DFT results

When RhMg$_3$La in P2$_1$/m, no. 11 is calculated with r2SCAN meta-GGA, the V$_{zz}$(La) is 7.66 ×10²¹ V/m², the electric field gradient asymmetry η at the lanthanum nucleus is 0.16, the magnitude of e²qQ/h at the La site is 38.2 MHz, the max. NQR freq. (La) is 8.16 MHz, the V$_{zz}$(Rh) is 15.3 ×10²¹ V/m² and the electric field gradient asymmetry η at the rhodium nucleus is 0.48.

We ran r2SCAN meta-GGA on InMg$_2$SbN$_4$ in Pmn2$_1$, no. 31 and found that its 5s-projected electron count per In site in the occupied bands is 0.8, its normalized first moment of the occupied In 5s projected density of states about the VBM is -5.94 eV, its 5p-projected electron count per In site in the occupied bands is 1.0, its normalized first moment of the occupied In 5p projected density of states about the VBM is -2.58 eV, its 5s-projected electron count per Sb site in the occupied bands is 1.1 and its normalized first moment of the occupied Sb 5s projected density of states about the VBM is -10.21 eV.